Task: estimate the r²SCAN result for a neutral vacant Zn site (site 2 of 4) in Zn7Ga3 (P-1, no. 2) (30-atom cell, Zn-rich) (remark: doubtful).
Answer: formation enthalpy 0.11 eV

Q: What does r²SCAN give for a neutral vacant Cr site (8-fold site) in Cr8Ru (I4/mmm, no. 139) (27-atom cell, Ru-rich)?
A: The formation enthalpy is 2.88 eV.

Q: What does PET-OMat-S (machine-learned potential) give for a neutral V vacancy (site 2 of 2) in V5MnSi2 (P-4m2) (32-atom cell, from the pure elements)?
A: The formation enthalpy is 2.34 eV.

Q: What does vdW-DF-cx give for a neutral vacant W site (site 2 of 3) in ordered W0.75Mo0.25S0.25Se1.75 (Pm, no. 6) (24-atom cell, from the pure elements) (remark: doubtful: it includes the strain energy of another functional's geometry)?
A: The formation enthalpy is 4.73 eV.

Task: estimate the PBEsol result for a neutral vacant Mn site (site 1 of 3) in Mn5Co6Ge (Immm, no. 71) (24-atom cell, from the pure elements).
Answer: formation enthalpy 2.32 eV

Q: What does TM give for a neutral Ga vacancy (next to 8 Ga, 2 Hf and 2 Zr) in HfZrGa6 (P4/mmm) (32-atom cell, from the pure elements) (remark: doubtful: it includes the strain energy of another functional's geometry)?
A: The formation enthalpy is 0.82 eV.

Task: estimate the HSE06 result for a neutral vacant Rh site in CaRh4P3 (P4/mmm, no. 123) (32-atom cell, from the pure elements) (remark: doubtful: it includes the strain energy of another functional's geometry).
Answer: formation enthalpy 2.29 eV

Q: What does HSE06 give for the neutral H interstitial in Sc3Zn2Ga (P4/mmm, no. 123) (24-atom cell, from the pure elements) (remark: doubtful: it includes the strain energy of another functional's geometry)?
A: The formation enthalpy is -0.15 eV.

Task: estimate the SCAN+rVV10 result for neutral Mg on the Zn site in ordered Mg0.875Zn0.125 (P-6m2, no. 187) (48-atom cell, Zn-rich) (remark: doubtful: it includes the strain energy of another functional's geometry).
Answer: formation enthalpy 0.13 eV

Q: What does HSE06 give for a neutral Fe-on-Rh antisite in Nb6FeRh (Pm-3) (32-atom cell, from the pure elements) (remark: doubtful: it includes the strain energy of another functional's geometry)?
A: The formation enthalpy is 2.99 eV.

Task: estimate the r2SCAN+D3(BJ) result for a neutral vacant Te site (site 1 of 2) in a sheet of copper aluminum ditelluride (CuAlTe2) (36-atom cell, from the pure elements).
Answer: formation enthalpy 1.62 eV

Task: estimate the rev-vdW-DF2 result for a neutral vacant Se site (site 2 of 3) in ordered TaSe1.5Te0.5 (P-6m2, no. 187) (36-atom cell, from the pure elements).
Answer: formation enthalpy 2.62 eV

Q: What does LDA give for a neutral vacant Al site in Sr2MoAlO6 (Fm-3m, no. 225) (40-atom cell, from the pure elements) (remark: doubtful: it includes the strain energy of another functional's geometry)?
A: The formation enthalpy is 5.71 eV.

Q: What does rev-vdW-DF2 give for a neutral vacant Si site (site 2 of 5) in ordered Sn0.375Si0.625 (Pm, no. 6) (32-atom cell, Sn-rich) (remark: doubtful: it includes the strain energy of another functional's geometry)?
A: The formation enthalpy is 1.49 eV.

Q: What does MACE-MPA-0 (machine-learned potential) give for neutral Sn on the Pd site (site 1 of 3) in Sr2Pd4Sn3As (P-4m2, no. 115) (30-atom cell, from the pure elements)?
A: The formation enthalpy is 0.96 eV.

Task: estimate the PET-OMat-S (machine-learned potential) result for neutral Al on the Zr site (site 1 of 3) in Zr3CrAl2C2 (P3m1, no. 156) (32-atom cell, from the pure elements).
Answer: formation enthalpy 1.77 eV

Task: estimate the HSE06 result for a neutral vacant Co site (12-fold site) in Co7P4 (P-6m2, no. 187) (33-atom cell, Co-rich) (remark: doubtful: it includes the strain energy of another functional's geometry).
Answer: formation enthalpy 0.31 eV

Task: estimate the r²SCAN result for a neutral vacant O site (site 2 of 2) in La4Cu3S4O4 (Fmm2, no. 42) (30-atom cell, from the pure elements).
Answer: formation enthalpy 3.41 eV

Task: estimate the PET-MAD-S 1.6 (machine-learned potential) result for a neutral Zn-on-Sc antisite in ScRhNiZn (F-43m) (32-atom cell, from the pure elements).
Answer: formation enthalpy 1.04 eV

Task: estimate the PBEsol result for the neutral Ge self-interstitial in ordered BaPt3Sn0.5Ge0.5 (C2/m, no. 12) (30-atom cell, from the pure elements).
Answer: formation enthalpy -0.21 eV

Q: What does PBEsol give for a neutral vacant Ni site in Co2Pt3Ni (P-3, no. 147) (36-atom cell, from the pure elements)?
A: The formation enthalpy is 1.54 eV.

Q: What does r²SCAN give for a neutral vacant Nb site (next to 12 Nb and 2 W) in Nb5W (Cmmm, no. 65) (24-atom cell, Nb-rich)?
A: The formation enthalpy is 3.49 eV.

Task: estimate the r²SCAN result for a neutral vacant Ca site in Ca2MgPt4Ge3 (C222, no. 21) (30-atom cell, from the pure elements).
Answer: formation enthalpy 3.25 eV

Q: What does HSE06 give for neutral As on the Ga site (site 2 of 2) in ordered Ga0.375Al0.625As (Cm, no. 8) (64-atom cell, from the pure elements) (remark: doubtful: it includes the strain energy of another functional's geometry)?
A: The formation enthalpy is 2.48 eV.

Task: estimate the r²SCAN result for a neutral Ta vacancy (site 2 of 7) in Ta13Nb3 (Amm2) (32-atom cell, Nb-rich).
Answer: formation enthalpy 2.92 eV

Q: What does rVV10 give for a neutral vacant Ta site in scandium tantalate (ScTaO4) (P2/m, no. 10) (24-atom cell, from the pure elements) (remark: doubtful: the cell, or its vacuum, may be too small for this result)?
A: The formation enthalpy is 13.31 eV.

Q: What does HSE06 give for the neutral O interstitial in ordered Hg0.25Zn0.75Se0.75Te0.25 (P3m1, no. 156) (32-atom cell, from the pure elements) (remark: doubtful: it includes the strain energy of another functional's geometry)?
A: The formation enthalpy is 0.91 eV.

Task: estimate the HSE06 result for a neutral vacant Ir site (next to 10 Ir and 2 V) in VIr7 (Fm-3m, no. 225) (32-atom cell, Ir-rich) (remark: doubtful: it includes the strain energy of another functional's geometry).
Answer: formation enthalpy 2.89 eV

Q: What does MACE-MPA-0 (machine-learned potential) give for a neutral vacant Nb site (site 2 of 2) in α-niobium dioxide (48-atom cell, O-rich)?
A: The formation enthalpy is -5.46 eV.

Task: estimate the r²SCAN result for a neutral vacant Cu site in Pt5Cu (P4/mmm, no. 123) (24-atom cell, Pt-rich).
Answer: formation enthalpy 1.18 eV

Task: estimate the r2SCAN+D3(BJ) result for the neutral Cu interstitial in Hf4TaSe10 (C2/m, no. 12) (30-atom cell, from the pure elements) (remark: doubtful: the cells may differ in a second way, such as a distortion that only some of them made, so their differences needn't come from the stated change).
Answer: formation enthalpy 0.45 eV

Q: What does PBEsol give for a neutral vacant Cd site (next to 4 Se) in ordered CdS0.4Se0.6 (I-4m2, no. 119) (30-atom cell, from the pure elements)?
A: The formation enthalpy is 3.45 eV.